compound; space group; system; functional; formation energy from the elements [eV/atom]; experiment
Li3I2Br; Cmc2_1; -; HSE06 hybrid DFT; -1.47; -
Ni2WVB2; Cm; -; r2SCAN meta-GGA; -0.49; -
germanium ditelluride; P2_1/c; -; r²SCAN+rVV10; -0.02; -
La3Li3Sb4; I-43d; -; r²SCAN+rVV10; -1.05; -
TlZr3B5; R-3m; no spin; r2SCAN meta-GGA; -0.88; -
mercuric chromate; P2_1/c; -; r2SCAN meta-GGA; -1.32; -
Zn2Ni3Ta2Cs4As7; Pm; -; r²SCAN+rVV10; -0.53; -
Au2Mo3Si6; Immm; -; r2SCAN meta-GGA; -0.26; -
CoMo2As3; P2_1/m; -; r2SCAN meta-GGA; -0.23; -
NbCrCoNiO6; R-3; -; r²SCAN+rVV10; -2.13; -
melilite-type ZnBa2Ge2OS6; -; -; r2SCAN meta-GGA; -1.47; -
neodymium iodate; P2_1/c; -; r2SCAN meta-GGA; -1.05; Nd(IO3)3 (phase not stated): formation enthalpy = -332 kcal/mol (298 K)
Ga2Cd3Te2O12; I4_1/acd; -; r2SCAN meta-GGA; -1.41; -
Ge2Sb2Se5; P-3m1; -; r²SCAN+D4; -0.22; -
zirconium mononitride; P6_3/mmc; -; r2SCAN meta-GGA; -1.81; ZrN (fcc metal lattice, Fm-3m): formation enthalpy = -365.3 kJ/mol (298 K)
PbLi2TeO6; Pnn2; -; r²SCAN+rVV10; -1.53; -
Be2TeO5; C2/c; -; r2SCAN meta-GGA; -1.86; -
YPt2Sn; P63/mmc; -; r2SCAN meta-GGA; -1.08; -
Zr6Sc3C8; P-3m1; -; r2SCAN meta-GGA; -0.86; -
Zn4Sr; I4/mmm; -; r2SCAN meta-GGA; -0.24; -
tantalum trisulfide; P2_1/m; -; r²SCAN+rVV10; -0.82; -
Cd5S5HCl; Pmn2_1; -; HSE06+D3; -0.74; -
IrRu3Te8; R-3; -; r2SCAN meta-GGA; -0.36; -
Al3H4F5; C2/c; -; r2SCAN meta-GGA; -2.14; -
CaSr2Li4Si2N6; C2/m; -; r2SCAN meta-GGA; -1.06; -
Sn4Cd2Cu8GdLiSe4S12; Pm; -; r2SCAN meta-GGA; -0.63; -
lithium barium fluoride; Pm-3m; -; r2SCAN meta-GGA; -3.80; -
Ce4O5; I4/m; -; r2SCAN meta-GGA; -3.22; -
IrBaAs2; Cmcm; -; DFT (PBEsol); -0.75; -
W2Ga3Na3O12; Ia-3d; -; r2SCAN meta-GGA; -2.21; -
IrCuO2; P6_3/mmc; -; r²SCAN+U; -0.65; -
Pb2Nb4C3; R-3m; -; r2SCAN meta-GGA; -0.45; -